Simulation summary

[PW91] SiGeC2 (P4/mmm), (110) surface, 8.5 Å film (remark: doubtful): density of states within about 0.2 eV of the Fermi level = 0.369 states/eV per atom
[PBE+D2] Pd (palladium), (311) face, 10.5 Å slab: density of states within about 0.2 eV of the Fermi level = 2.093 states/eV per atom
[DFT (LDA)] orthorhombic PtSi (Pnma), (100) surface, 11.2 Å film (remark: doubtful: the k-mesh, or the interpolation on it, may be too coarse): density of states within about 0.2 eV of the Fermi level = 0.283 states/eV per atom
[DFT (LDA)] (001)-oriented Ni3Al4 surface (C2/m), 13.6 Å slab (remark: doubtful): density of states within about 0.2 eV of the Fermi level = 0.493 states/eV per atom
[revPBE] HfNi2Si2 (I4/mmm): density of states within about 0.2 eV of the Fermi level = 0.519 states/eV per atom
[DFT-PBE] (11-20)-oriented BiCu surface (P63/mmc), 4.4 Å slab: density of states within about 0.2 eV of the Fermi level = 0.327 states/eV per atom
[DFT-PBE] (100)-oriented rutile vanadium(IV) oxide surface (P42/mnm), 11.5 Å slab: density of states within about 0.2 eV of the Fermi level = 0.459 states/eV per atom, spin polarisation near the Fermi level = 96.52 %, largest spin moment on one atom = 1.300 μB
[DFT-PBE] PdPtTe2 (R3m), (11-20) surface, 6.0 Å film: density of states within about 0.2 eV of the Fermi level = 0.616 states/eV per atom
[DFT-PBEsol] HfTaNbC3 (Imm2): density of states within about 0.2 eV of the Fermi level = 0.292 states/eV per atom
[DFT (LDA)] TaMoN2 (P-3m1), (10-10) surface, 4.9 Å film (remark: doubtful): density of states within about 0.2 eV of the Fermi level = 0.382 states/eV per atom
[DFT-r2SCAN] (100)-oriented CoNi2Si6 surface (I4/mmm), 7.6 Å slab: density of states within about 0.2 eV of the Fermi level = 0.248 states/eV per atom
[WC] (100)-oriented tetragonal tungsten silicide surface (I4/mmm), 4.8 Å slab: density of states within about 0.2 eV of the Fermi level = 0.862 states/eV per atom
[DFT-PBE] (11-20)-oriented La2Au2SnAs surface (P-6m2), 9.4 Å slab (remark: doubtful): density of states within about 0.2 eV of the Fermi level = 0.344 states/eV per atom
[DFT-PBEsol] tetrataenite (NiFe), (110) face, 3.5 Å slab: density of states within about 0.2 eV of the Fermi level = 1.031 states/eV per atom, spin polarisation near the Fermi level = -63.38 %, largest spin moment on one atom = 2.859 μB
[DFT-PBEsol] (010)-oriented Co2AgCu surface (Cm), 6.5 Å slab: density of states within about 0.2 eV of the Fermi level = 1.019 states/eV per atom, spin polarisation near the Fermi level = -69.78 %, largest spin moment on one atom = 1.831 μB
[DFT (LDA)] CrGeTe2 (Pnnm), (001) surface, 8.1 Å film: density of states within about 0.2 eV of the Fermi level = 0.292 states/eV per atom, spin polarisation near the Fermi level = 99.26 %, largest spin moment on one atom = 3.793 μB